Calculated properties

We ran r2SCAN meta-GGA on the (01-13) surface plane of Fe2 Ga3 Mn4 [No. 164] and found that its surface energy is 1.5 J/m2.
When the (110) surface plane of Ag1 Al2 Cu1 Se2 Te2 [No. 5] is calculated with r²SCAN+rVV10, the surface energy is 0.4 J/m2.
We ran r2SCAN meta-GGA on the (10-1) surface of Ba2Cu2ThS5 [C2/m] and found that its surface energy is 0.4 J/m2.
When the (111) surface of Cu2HgGeTe2Se2 [C2] is calculated with r2SCAN meta-GGA, the surface energy is 0.4 J/m2.
We ran r2SCAN meta-GGA on the (100) surface plane of antiperovskite Nd3PbN [No. 221] and found that its surface energy is 0.9 J/m2.
We ran r2SCAN meta-GGA on the (001) surface of Li5YS4 [Immm] and found that its surface energy is 0.4 J/m2.
When the (311) surface plane of Pd1 Tl1 Tm4 [No. 216] is calculated with r2SCAN meta-GGA, the surface energy is 1.2 J/m2.
When the (10-11) surface plane of Br1 Cd1 H1 O1 [No. 186] is calculated with r²SCAN+rVV10, the surface energy is 0.5 J/m2.
When the (310) surface plane of Bi1 Ge2 La4 [No. 122] is calculated with r2SCAN meta-GGA, the surface energy is 0.9 J/m2.
When the (121) surface plane of As2 Cr1 Mn1 [No. 31] is calculated with r2SCAN meta-GGA, the surface energy is 1.0 J/m2.
When the (40-1) surface plane of Mn3 Pd7 [No. 12] is calculated with r²SCAN+rVV10, the surface energy is 2.1 J/m2.
When the (310) surface of Ge4TeSe3 [Pmn21] is calculated with r²SCAN+rVV10, the surface energy is 0.3 J/m2.
We ran r²SCAN+rVV10 on the (100) surface plane of As4 Ca3 In2 [No. 58] (remark: may be polar) and found that its surface energy is 0.8 J/m2.
When the (111) surface plane of Os1 Pt1 Sc2 [No. 225] is calculated with r²SCAN+rVV10, the surface energy is 2.5 J/m2.
When the (211) surface plane of Al1 B2 W2 [No. 127] is calculated with r2SCAN meta-GGA, the surface energy is 2.9 J/m2.
We ran r2SCAN meta-GGA on the (001) surface plane of Ge1 Rb2 S3 [No. 12] and found that its surface energy is 0.2 J/m2.
We ran r2SCAN meta-GGA on the (101) surface plane of Ge2 Hg1 Mg1 P4 [No. 82] and found that its surface energy is 0.8 J/m2.
We ran r2SCAN meta-GGA on the (101) surface plane of Be2 Mg1 Se3 [No. 9] and found that its surface energy is 0.5 J/m2.
We ran r²SCAN+U on the (0001) surface plane of F6 Mn1 Ni1 [No. 148] and found that its surface energy is 0.6 J/m2.
We ran r2SCAN meta-GGA on the (0001) surface plane of Al3 Hf3 Ti2 [No. 166] and found that its surface energy is 1.9 J/m2.
When the (041) surface plane of Fe1 Mn2 Sn3 [No. 65] is calculated with r2SCAN meta-GGA, the surface energy is 1.1 J/m2.
We ran r2SCAN meta-GGA on the (101) surface of ReAlGe [I4mm] (remark: may be polar) and found that its surface energy is 2.4 J/m2.
When the (114) surface of NdGaSb2 [I-42d] is calculated with r²SCAN+rVV10, the surface energy is 0.9 J/m2.
When the (105) surface of HfCo2Si2 [I4/mmm] (no spin) is calculated with r2SCAN meta-GGA, the surface energy is 2.3 J/m2.
When the (110) surface plane of Ga2 Mg1 N4 Si1 [No. 121] is calculated with r²SCAN+rVV10, the surface energy is 2.4 J/m2.
We ran r2SCAN meta-GGA on the (110) surface of Na6CdCl8 [Fm-3m] and found that its surface energy is 0.3 J/m2.
When the (013) surface plane of Pt2Mo-type MoNi2 (no spin) is calculated with r²SCAN+rVV10, the surface energy is 3.1 J/m2.
We ran r2SCAN meta-GGA on the (110) surface plane of Dy3 Ga1 O6 [No. 36] and found that its surface energy is 1.1 J/m2.
We ran r2SCAN meta-GGA on the (311) surface plane of Cu1 Mg1 Y4 [No. 216] and found that its surface energy is 1.1 J/m2.
We ran r2SCAN meta-GGA on the (112) surface plane of B3 Pd5 [No. 140] and found that its surface energy is 1.1 J/m2.
When the (151) surface plane of Ag1 In1 Ti4 [No. 65] is calculated with r2SCAN meta-GGA, the surface energy is 1.8 J/m2.
We ran r2SCAN meta-GGA on the (100) surface plane of Ga4 O9 Sr3 [No. 35] (remark: may be polar) and found that its surface energy is 1.4 J/m2.